DFT results

With HSE06 on r2SCAN geometries, we obtain for an O atom (bonded to 2 Ga and 2 Zn; to 1 In, 1 Ga and 2 Zn without the defect; 2.13 Å from the defect) at an O vacancy (charge +2; the missing O was bonded to 2 Ga and 1 Zn; nearest metals Zn at 1.6 Å, Ga at 2.3 Å, Ga at 2.3 Å, Ga at 2.6 Å and Ga at 3.2 Å) in amorphous InGaZnO4 (remark: such values missed their lab check; a learned potential made the glass; the sign means little, as η is near 1) a ¹⁷O C_Q of -2.54 MHz.

Calculations on an O atom (bonded to 3 In and 1 Ga; 2.89 Å from the defect) at an O vacancy holding one H (charge +1; as H on metal; the missing O was bonded to 2 In and 2 Ga; nearest metals Ga at 2.0 Å, In at 2.1 Å, Ga at 2.3 Å, In at 2.7 Å and Ga at 3.3 Å) in amorphous indium-gallium oxide (3:1 In:Ga) with LAK on r2SCAN geometries (remark: such values missed their lab check; a learned potential made the glass) yield a ¹⁷O C_Q of -4.02 MHz.

Calculations on an O atom (of a hydroxyl; neighbours Ga at 1.94 Å (which has 5 O); H at 0.971 Å; 0.97 Å from the defect) at interstitial H (charge -1; as a hydroxyl; nearest metals Ga at 2.6 Å, Ga at 2.6 Å, Ga at 2.8 Å, Ga at 2.9 Å and Ga at 3.1 Å) in amorphous Ga2O3 (a-Ga2O3) with LAK on r2SCAN geometries (remark: such values missed their lab check; a learned potential made the glass; metals trap two of the electrons, and in HSE06 such forms are almost never as stable as charge +1; includes a lasting rearrangement of the glass; the sign means little, as η is near 1) yield a ¹⁷O C_Q of -6.67 MHz and an EFG asymmetry parameter η of 0.81.

With HSE06 on r2SCAN geometries, we obtain for an O atom (bonded to 1 In, 1 Ga and 1 Zn; to 1 In, 1 Ga and 2 Zn without the defect; 3.06 Å from the defect) at an O vacancy (charge +2; the missing O was bonded to 1 In and 3 Zn; nearest metals Zn at 1.9 Å, Zn at 2.1 Å, In at 2.2 Å, Zn at 2.5 Å and Zn at 3.6 Å) in amorphous 1:1:4 indium-gallium-zinc oxide (remark: such values missed their lab check; a learned potential made the glass) a ¹⁷O C_Q of 3.76 MHz.

With r2SCAN, we obtain for an O atom (neighbours Ga at 1.82 Å (which has 4 O), Zn at 1.85 Å (4 O), In at 2.22 Å (4 O); 3.37 Å from the defect) at an O vacancy (charge 0; the missing O was bonded to 3 In and 1 Ga; nearest metals Ga at 1.5 Å, In at 1.8 Å, In at 2.3 Å, In at 2.8 Å and In at 3.8 Å) in amorphous 4:1:1 indium-gallium-zinc oxide (remark: such values missed their lab check; a learned potential made the glass) a ¹⁷O C_Q of 5.78 MHz and an EFG asymmetry parameter η of 0.29.

With r2SCAN, we obtain for an O atom (bonded to 1 In, 1 Ga and 2 Zn; 3.80 Å from the defect) at interstitial H (charge +1; as a hydroxyl; nearest metals Zn at 2.3 Å, Ga at 2.4 Å, Ga at 2.7 Å, Zn at 2.9 Å and Zn at 3.1 Å) in amorphous 1:1:2 indium-gallium-zinc oxide (remark: such values missed their lab check; a learned potential made the glass; includes a lasting rearrangement of the glass) a ¹⁷O C_Q of -2.31 MHz and an EFG asymmetry parameter η of 0.64.

Calculations on an O atom (bonded to 1 Ga and 3 Zn; 3.50 Å from the defect) at an O vacancy (charge +2; the missing O was bonded to 1 Ga and 3 Zn; nearest metals Zn at 2.0 Å, Zn at 2.3 Å, Zn at 2.5 Å, Ga at 3.2 Å and Ga at 3.2 Å) in amorphous Ga-Zn oxide (Ga:Zn = 1:1) with r2SCAN (remark: such values missed their lab check; a learned potential made the glass; includes a lasting rearrangement of the glass; the sign means little, as η is near 1) yield a ¹⁷O C_Q of 1.17 MHz and an EFG asymmetry parameter η of 0.94.

With r2SCAN, we obtain for an O atom (bonded to 1 In, 1 Ga and 1 Zn; 3.56 Å from the defect) at an O vacancy holding one H (charge +1; as H on metal; the missing O was bonded to 2 Ga and 1 Zn; nearest metals Ga at 2.0 Å, Ga at 2.0 Å, Zn at 2.9 Å, Ga at 3.2 Å and Ga at 3.3 Å) in amorphous 1:3:2 indium-gallium-zinc oxide (remark: such values missed their lab check; a learned potential made the glass) a ¹⁷O C_Q of 4.78 MHz and an EFG asymmetry parameter η of 0.71.